Calculated properties

γ-TiAl(110) (Al-terminated) with an atomic F adlayer, A = 1.37 nm² / rev-vdW-DF2 (remark: not checked against measurements; the surface itself rearranges; at best metastable in rev-vdW-DF2; lies above a mixture of thinner and denser layers in rev-vdW-DF2; may be far too high, as forms that rebuild the surface were set aside) / mean formation energy per adsorbate (21.2 per nm², against F2(g)) -4.41 eV
Si-terminated Mo3Si(110) with an adlayer of CN, A = 1.35 nm² / r2SCAN+rVV10//rev-vdW-DF2 (remark: not checked against measurements; lies above a mixture of thinner and denser layers in rev-vdW-DF2) / mean formation energy per adsorbate (3.0 per nm², against CH4(g), NH3(g) and H2(g)) 2.82 eV
an adlayer of N(CH3)2 on Al-terminated Al3Ta(110), 1.4 nm² cell / RPBE//rev-vdW-DF2 (remark: not checked against measurements; a forced packing, past saturation) / mean formation energy per adsorbate (6.5 per nm², against CH4(g), NH3(g) and H2(g)) 3.10 eV
adlayer of MoCp on Mo/Si-terminated tetragonal MoSi2(110), A = 1.61 nm² / RPBE//rev-vdW-DF2 (remark: not checked against measurements; at best metastable in rev-vdW-DF2; a forced packing, past saturation; lies above a mixture of thinner and denser layers in rev-vdW-DF2) / mean formation energy per adsorbate (5.0 per nm², against Mo(s), CH4(g) and H2(g)) 7.51 eV
C5H4CH3(ads) layer on the Ru(0001) slab, A = 1.59 nm² / optB88-vdW//rev-vdW-DF2 (remark: not checked against measurements) / mean formation energy per adsorbate (0.6 per nm², against CH4(g) and H2(g)) 4.10 eV / mean formation energy per adsorbate (1.3 per nm², against CH4(g) and H2(g)) 4.15 eV / mean formation energy per adsorbate (1.9 per nm², against CH4(g) and H2(g)) 4.23 eV / mean formation energy per adsorbate (2.5 per nm², against CH4(g) and H2(g)) 4.30 eV / mean formation energy per adsorbate (3.1 per nm², against CH4(g) and H2(g)) 4.80 eV / mean formation energy per adsorbate (4.4 per nm², against CH4(g) and H2(g)) 5.51 eV
adlayer of dmap on Ni-terminated δ-Ni2Si(100) (axes b < a < c), 1.57 nm² cell, dmap: 1-dimethylamino-2-propoxide / r2SCAN+rVV10//rev-vdW-DF2 (remark: not checked against measurements; a forced packing, past saturation) / mean formation energy per adsorbate (3.8 per nm², against CH4(g), H2O(g), NH3(g) and H2(g)) 4.39 eV
Si(ads) on NbSi2(10-12) with Si termination, A = 1.53 nm² / optB88-vdW//rev-vdW-DF2 (remark: not checked against measurements; at best metastable in rev-vdW-DF2) / mean formation energy per adsorbate (15.6 per nm², against SiH4(g) and H2(g)) 0.01 eV
an adlayer of atomic Cl on Mo(111), 1.2 nm² cell / rev-vdW-DF2 (remark: the surface itself rearranges) / mean formation energy per adsorbate (11.6 per nm², against Cl2(g)) -2.35 eV / mean formation energy per adsorbate (12.5 per nm², against Cl2(g)) -2.22 eV / mean formation energy per adsorbate (13.3 per nm², against Cl2(g)) -2.07 eV / mean formation energy per adsorbate (15.0 per nm², against Cl2(g)) -1.81 eV
an adlayer of CN on Si-terminated NiSi2(111), 1.15 nm² cell / optB88-vdW//rev-vdW-DF2 (remark: not checked against measurements; the surface itself rearranges; lies above a mixture of thinner and denser layers in rev-vdW-DF2; may be far too high, as forms that rebuild the surface were set aside) / mean formation energy per adsorbate (11.3 per nm², against CH4(g), NH3(g) and H2(g)) 2.79 eV / mean formation energy per adsorbate (14.8 per nm², against CH4(g), NH3(g) and H2(g)) 2.84 eV
atomic O adlayer on Ir(111), A = 1.03 nm² / rev-vdW-DF2 / mean formation energy per adsorbate (1.0 per nm², against O2(g)) -1.98 eV / mean formation energy per adsorbate (3.9 per nm², against O2(g)) -1.91 eV / mean formation energy per adsorbate (5.8 per nm², against O2(g)) -1.83 eV / mean formation energy per adsorbate (7.8 per nm², against O2(g)) -1.76 eV / mean formation energy per adsorbate (9.7 per nm², against O2(g)) -1.61 eV / mean formation energy per adsorbate (11.6 per nm², against O2(g)) -1.46 eV
Si-terminated (210) surface of TiSi (indexed with b < c < a) with a layer of adsorbed I atoms, A = 0.97 nm² / RPBE//rev-vdW-DF2 (remark: not checked against measurements) / mean formation energy per adsorbate (8.2 per nm², against I2(g)) -0.57 eV
an adlayer of atomic Ti on Si-terminated C54-TiSi2(111), 1.36 nm² cell / RPBE//rev-vdW-DF2 (remark: not checked against measurements; the surface itself rearranges; lies above a mixture of thinner and denser layers in rev-vdW-DF2; the program warned about an electronic state; may be far too high, as forms that rebuild the surface were set aside) / mean formation energy per adsorbate (5.9 per nm², against Ti(s)) -0.12 eV
C5H5 overlayer on Al-terminated Al3Ti(110), A = 1.87 nm² / r2SCAN+rVV10//rev-vdW-DF2 (remark: not checked against measurements) / mean formation energy per adsorbate (3.7 per nm², against CH4(g) and H2(g)) 6.18 eV / mean formation energy per adsorbate (4.3 per nm², against CH4(g) and H2(g)) 6.21 eV / mean formation energy per adsorbate (5.4 per nm², against CH4(g) and H2(g)) 6.75 eV
atomic platinum on the Si-terminated (011) face of PtSi (axes b < a < c), A = 1.58 nm² / rev-vdW-DF2 (remark: not checked against measurements) / mean formation energy per adsorbate (0.6 per nm², against Pt(s)) 0.51 eV
an adlayer of atomic Si on Al-terminated θ-CuAl2(001), 1.46 nm² cell / optB88-vdW//rev-vdW-DF2 (remark: not checked against measurements; at best metastable in rev-vdW-DF2) / mean formation energy per adsorbate (16.4 per nm², against SiH4(g) and H2(g)) 0.16 eV / mean formation energy per adsorbate (17.8 per nm², against SiH4(g) and H2(g)) 0.23 eV
an adlayer of NH on Al/Ni-terminated NiAl(110), 0.94 nm² cell / rev-vdW-DF2 (remark: not checked against measurements; lies above a mixture of thinner and denser layers in rev-vdW-DF2) / mean formation energy per adsorbate (4.3 per nm², against NH3(g) and H2(g)) -0.40 eV